Computed values

MS-B86bl run on rhodium dioxide (R-3m) finished: electronic DOS in a window of about ±0.2 eV centered on the Fermi energy = 0.928 states/eV per atom, ⟨vF⟩ = 2.114 10⁵ m/s
r2SCAN run on Sc2RuAu intermetallic (Fm-3m) finished: atomic volume = 17.8 Å³/atom
TPSS run on CGa4O4 (Cmc21) finished: ΔHf = -1.41 eV per atom
PBEsol run on AsB4BiSb2 (Amm2), -1.6% (001) biaxial strain finished: median optical transition energy = 4.626 eV, ΔE vs. the undeformed cell = 6.468 meV/atom, ⟨σ∥⟩ (tension positive) = -3.678 GPa
MACE-MPA-0 (machine-learned potential) run on potassium uranium sulfide (KU2S6) (Immm) (remark: without LO-TO splitting) finished: ω_max(Γ) = 286 cm-1
r2SCAN run on molybdenum ruthenium iridium oxide (MoRuIrO6) (P-3m1) finished: net magnetic moment μ = 0.21 Bohr magnetons per atom
LDA run on h-tungsten trioxide (P6/mmm), biaxially strained by +2% in the (11-20) plane, cell otherwise fixed finished: electron effective mass m* = 0.23 m_e; vs expt.: unstrained WO3 (P21/c): electron mass 0.9 m_e (298 K, approximate value)
PET-OMAD-S+D3(BJ) (machine-learned potential) run on Rb2TeBr2Cl2I2 (C2/m) finished: atomic volume = 32.7 Å³/atom
HSE06 run on yttrium heptatantalate (P-6c2), +0.5% (0001) biaxial strain finished: calculated band gap Eg = 4.82 eV
PBEsol run on TaV2Ni6Zn3 intermetallic (Cmmm) finished: Debye temperature from elastic wave velocities = 437.7 K
PBEsol run on BaMg2N4SrZn2 (Amm2) finished: min. optical phonon freq. at Γ (imag. as negative) = -215.2 cm-1
LDA run on Be3STe3Zn (Ima2) (remark: doubtful: it includes the strain energy of another functional's geometry) finished: relative energy vs. R3m ordering = 3.545 meV/atom
PBEsol run on Pd5Cu intermetallic (P-6m2) finished: atomic volume = 14.1 Å³/atom
r2SCAN run on BaZnHgGa2 intermetallic (Imm2) finished: ΔHf = -0.40 eV per atom
vdW-DF-cx run on thallium iridium sulfide (Tl4IrS4) (C2/m) (remark: doubtful: it includes the strain energy of another functional's geometry) finished: ΔHf = -0.36 eV per atom
SevenNet-l3i5 (machine-learned potential) run on rubidium lithium yttrium chloride (RbLi2YCl6) (R-3), constrained to the RbLi2BiCl6 lattice finished: Hill-averaged shear modulus GH = 6.23 GPa, aggregate Young's modulus Y (VRH) = 15.98 GPa, C11 = 27.46 GPa, C12 = 10.01 GPa, C13 = 5.84 GPa, C33 = 16.24 GPa
RPA@r²SCAN run on Ni2AgPb intermetallic (I4/mmm) (remark: doubtful: it includes the strain energy of another functional's geometry) finished: ΔHf = 0.15 eV per atom
PBEsol run on AgHgLiS3SnTe (P1) finished: calculated band gap Eg = 0.33 eV
GW (G0W0 from r²SCAN) run on barium aluminum titanium oxide (BaAl2TiO6) (P4/mmm) finished: calculated minimum direct energy gap = 1.625 eV
HSE06+BSE run on magnesium titanium oxide (Mg6TiO8) (Fm-3m) finished: ground-state direct-exciton binding energy = 1.858 eV, lowest dipole-allowed exciton energy = 3.874 eV, refractive index at 589 nm including excitonic effects = 1.900
r2SCAN run on InCuTiCl6 (P312), -0.75% biaxial strain in the (0001) plane finished: ΔE vs. the undeformed cell = 0.360 meV/atom, ⟨σ∥⟩ (tension positive) = -0.287 GPa
r²SCAN+rVV10 run on Se2SnTe2Zr (P2/m) finished: atomic volume = 29.7 Å³/atom
PBEsol run on francium nickel hydride (Fr2NiH4) (I4/mmm) finished: atomic volume = 23.0 Å³/atom
PBEsol run on MoSe2 (P-6m2), at 2 GPa finished: harmonic mean of the directional hole effective masses = 1.054 m_e; vs expt.: MoSe2 (phase not stated): hole mass 0.75 m_e (monolayer, spin-resolved, heavier of two spin-split valence bands)